crystal & space group & system & method & total spin population on the Al atoms [electrons] & total spin population on the Co atoms [electrons] & total spin population on the O atoms [electrons] \\
\hline
alpha-Al$_2$O$_3$ & No. 167 & cobalt at an interstitial site (Co$_{i}$), charge state +2, total spin 3/2, approximate point group Ci (-1) & DD-PBE0 on HSE06 geometries & -0.01 & 2.64 & 0.37 \\